First-principles data

We ran vdW-DF3-opt1 on the Te_Si defect (6-fold site) in BaSi4O9 (space group P-6c2) (site fraction 1/8) and found that its calculated largest spacing between adjacent energy levels near the Fermi level is 3.803 eV and its calculated energy separation between the highest filled and lowest empty states is 3.803 eV.
When the H_i (q = 0) defect in Mg2ZnO3 (space group P-3m1) (24 atoms per supercell) is calculated with r²SCAN0 (remark: doubtful: the moment doesn't fit the electron count, so bands are partly filled on this k-mesh), the calculated largest spacing between adjacent energy levels near the Fermi level is 3.660 eV, the calculated energy separation between the highest filled and lowest empty states is 0.000 eV, the net spin magnetization integrated over the cell is 0.501 μB and the largest on-site spin moment is 0.113 μB.
When In3Ga4P3As4 (space group Cm) is calculated with DFT-HSE06, the calculated largest spacing between adjacent energy levels near the Fermi level is 0.677 eV and the calculated energy separation between the highest filled and lowest empty states is 0.677 eV.
When the Ge_P defect (site 1 of 3) in In3Ga2P5 (space group C2) (site fraction 1/15) is calculated with DFT-HSE06, the calculated largest spacing between adjacent energy levels near the Fermi level is 1.496 eV and the calculated energy separation between the highest filled and lowest empty states is 0.000 eV.
When Pb7Se3Te4 (space group P1) is calculated with vdW-DF3-opt1, the calculated largest spacing between adjacent energy levels near the Fermi level is 0.521 eV and the calculated energy separation between the highest filled and lowest empty states is 0.521 eV.
We ran mBEEF on RbNaMg2Bi2 (space group P4mm) and found that its calculated largest spacing between adjacent energy levels near the Fermi level is 0.339 eV and its calculated energy separation between the highest filled and lowest empty states is 0.339 eV.
We ran DFT-PBEsol on the H_i (q = 0) defect in MgZnGe3O8 (space group Cm) (26 atoms per supercell) and found that its calculated largest spacing between adjacent energy levels near the Fermi level is 2.486 eV and its calculated energy separation between the highest filled and lowest empty states is 0.000 eV.
When the Cd_La defect in monoclinic LaTaO4 (site fraction 1/4) is calculated with DFT-HSE06, the calculated largest spacing between adjacent energy levels near the Fermi level is 3.035 eV, the calculated energy separation between the highest filled and lowest empty states is 2.087 eV, the net spin magnetization integrated over the cell is 1 μB and the largest on-site spin moment is 0.589 μB.
We ran HSEsol on the Er_Al defect (site 1 of 2) in In3Ga3Al2As8 (space group Cm) (site fraction 1/6) and found that its calculated largest spacing between adjacent energy levels near the Fermi level is 0.592 eV, its calculated energy separation between the highest filled and lowest empty states is 0.592 eV, its net spin magnetization integrated over the cell is 3 μB and its largest on-site spin moment is 2.976 μB.
When Pb4S3Se (space group Cmmm) is calculated with DFT-HSE06, the calculated largest spacing between adjacent energy levels near the Fermi level is 0.785 eV and the calculated energy separation between the highest filled and lowest empty states is 0.785 eV.
We ran DD-PBE0 on the Cs_i (q = 0) defect in CsRbHCl (space group R3m) (28 atoms per supercell) and found that its calculated largest spacing between adjacent energy levels near the Fermi level is 3.473 eV, its calculated energy separation between the highest filled and lowest empty states is 1.974 eV, its net spin magnetization integrated over the cell is 1 μB and its largest on-site spin moment is 0.033 μB.
When the H_i (q = 0) defect in RbVOBr4 (space group C2) (28 atoms per supercell) is calculated with HSE06+D3(BJ), the calculated largest spacing between adjacent energy levels near the Fermi level is 1.731 eV, the calculated energy separation between the highest filled and lowest empty states is 1.731 eV and the net spin magnetization integrated over the cell is 1 μB.